First-principles data

1. Ni2PtSi6 [#164]: SevenNet-0 (machine-learned potential) volume 14.2 Å³ per atom
2. MoW2O9 [#123], P = 5 GPa: DFT-PBE change in volume -2.105 %
3. MoWLa2N6 [#25], P = 5 GPa: DFT-PBE longest distance from Mo to its first shell of neighbours 1.783 Å, change in volume -6.847 %
4. Sn2InCu3Ag2 [#6], under biaxial strain of +2% in the (100) plane, other dimensions fixed: DFT-PBE density of states within about 0.2 eV of the Fermi level 0.368 states/eV per atom, energy relative to the unstrained cell 6.405 meV/atom, mean in-plane stress, positive in tension 2.780 GPa
5. NaAgO4 [P2/m]: DFT-PBEsol volume 12.1 Å³ per atom
6. delafossite copper tantalum nitride: DFT-PBE (remark: doubtful) mean electron effective mass 0.34 electron masses
7. PtTaSe2Te2 [#10]: LDA (VWN) (remark: doubtful: the average over energy may be far from the value at the Fermi level itself, and can even change the other way) density of states within about 0.2 eV of the Fermi level 0.613 states/eV per atom
8. HfZr2Ni3 [Amm2], +1.2% uniaxial strain along [100]: PET-OMat-S (machine-learned potential) volume 16.6 Å³ per atom